compound	system	method	remark	result
AlMe2Cl adsorbed on bare β-Si3N4(10-10)	coverage 0.76 per nm², reacted: split into AlCH3 (on N), CH3 (on Si) and Cl (on Si), 1 Al-C and 1 Al-Cl bonds opened	ωB97M-V//r²SCAN+rVV10	not checked against measurements	reactive adsorption energy (against half a free [AlMe2Cl]2 molecule) -6.89 eV
AlCl3 adsorbed on bare Ta(110)	coverage 0.81 per nm², reacted: split into Al (on Ta) and 3 × Cl (on Ta), 3 Al-Cl bonds opened	rev-vdW-DF2	the same calculation in r2SCAN+rVV10 missed its lab check	reactive adsorption energy (against half a free Al2Cl6 molecule) -3.77 eV
AlMe3 adsorbed on fluorinated rutile SnO2(110), with 4.7 terminal F and 4.7 bridging F per nm²	coverage 0.78 per nm², reacted: its Al on 2 F, rearranged, and in the adsorbate 1 Al-C bond opened and 1 C-C bond formed	RPBE-D3//r²SCAN+rVV10	not checked against measurements; electrons probably enter the slab's conduction band, so it's sensitive to the cell and method; depends on the slab's thickness	reactive adsorption energy (against half a free Al2Me6 molecule) -3.64 eV